First-principles data

| Formula | System | Functional | Highest occupied level of the slab (after the step, with any gaseous product gone, relative to vacuum) [eV] | Lowest unoccupied level of the slab (after the step, with any gaseous product gone, relative to vacuum) [eV] | Change in the cell's outward dipole (after the step, with any gaseous product gone, from the surface before the step) [e Å] |
|---|---|---|---|---|---|
| α-cristobalite SiO₂(101) at a hydroxyl coverage of 4.9 nm⁻² (one OH per silanol Si) | reaction B-O-H* + ZnEt2 → B-O-ZnEt* + C2H6 (next cycle's ligand exchange; following O-H* + BCl3 → O-BCl2* + HCl and then O-BCl2* + H2O → O-BCl(OH)* + HCl and then O-BCl(OH)* + H2O → O-B(OH)2* + HCl; the grafted B is bonded to one O of the surface), 1.63 nm² cell | r2SCAN+rVV10 | -6.63 | -1.58 | -0.14 |